Formula  Space group  System  Method  Remark  Surface formation energy [J/m2]
NaThS$_{2}$ (sodium thorium sulfide)  R$\bar{3}$m, No. 166  (10$\bar{1}$7) facet  r2SCAN+rVV10  -  0.7
HfTaNi intermetallic  P4/mbm, No. 127  (112) facet, non-spin-polarized  r2SCAN meta-GGA  -  2.4
Zr$_{2}$O (zirconium oxide)  P$\bar{3}$1m, No. 162  (0001) facet  r2SCAN meta-GGA  -  1.7
VRu3C  Pm-3m  (100) surface  r2SCAN meta-GGA  -  1.8
Fe$_{3}$Co$_{2}$Ir$_{3}$ intermetallic  R$\bar{3}$m, No. 166  (10$\bar{1}$1) facet  r2SCAN meta-GGA  -  2.4
Y$_{2}$ReO$_{5}$ (yttrium rhenium oxide)  I4/m, No. 87  (121) facet  r2SCAN meta-GGA  -  1.1
Sc$_{2}$GeSi (111) surface  Amm2, No. 38  -  r2SCAN+rVV10  -  1.4
Hf4GaSnC2  P-6m2  (20-21) surface  DFT (PBEsol)  -  2.1
GeIrS (001) surface  P2$_{1}$/c, No. 14  -  r2SCAN+rVV10  -  1.4
CaInSn$_{2}$ intermetallic  P4/mmm, No. 123  (100) facet  r2SCAN meta-GGA  -  0.6
Pt$_{2}$TiO$_{6}$ (platinum titanium oxide)  P$\bar{3}$1m, No. 162  (0001) facet  r2SCAN meta-GGA  -  1.0
U$_{4}$WMo intermetallic  P6/mmm, No. 191  (0001) facet  DFT-LDA  -  2.6
ZnSnN$_{2}$ (zinc tin nitride)  P$\bar{4}$m2, No. 115  (201) facet  r2SCAN meta-GGA  may be polar  1.9
GeAs$_{4}$Se$_{8}$ (100) surface  F$\bar{4}$3m, No. 216  -  r2SCAN+rVV10  -  0.2
Rb4SnO4  P212121  (102) surface  r2SCAN meta-GGA  -  0.3
Zr$_{3}$Os$_{2}$AuSb$_{3}$ (zirconium osmium gold antimonide)  Imm2, No. 44  (031) facet  DFT (PBEsol)  may be polar  1.6